Zr2TiNb6 (space group Fmmm) (at 3 GPa) was studied in PET-MAD-S 1.6 (machine-learned potential) (remark: without LO-TO splitting), where its highest-frequency Γ mode without LO–TO splitting equals 182 1/cm.
Na2HgSiSSe3 (space group Cm) was studied in PET-OMAD-S (machine-learned potential) (remark: without LO-TO splitting), where its highest-frequency Γ mode without LO–TO splitting equals 501 1/cm.
Ti2Cr (space group Cmcm) (-1.2% uniaxial strain along [010]) was studied in PET-MAD-S 1.6 (machine-learned potential) (remark: without LO-TO splitting), where its highest-frequency Γ mode without LO–TO splitting equals 274 1/cm.
Within PBEsol, ordered Mg0.125Hg0.25Zn0.625S (space group P3m1) (remark: without LO-TO splitting) is found to have a highest-frequency Γ mode without LO–TO splitting of 395 1/cm.
Within PBEsol, Mo2C (space group P-31m) (remark: without LO-TO splitting) is found to have a highest-frequency Γ mode without LO–TO splitting of 694 1/cm.
Within r2SCAN, CsCaScF6 (space group P-6) (remark: without LO-TO splitting) is found to have a highest-frequency Γ mode without LO–TO splitting of 448 1/cm.
Within r2SCAN, YAsO3 (space group R3m) (remark: without LO-TO splitting) is found to have a highest-frequency Γ mode without LO–TO splitting of 747 1/cm.
Within MACE-MPA-0 (machine-learned potential), KCu3O2 (space group P2) (remark: without LO-TO splitting) is found to have a highest-frequency Γ mode without LO–TO splitting of 626 1/cm.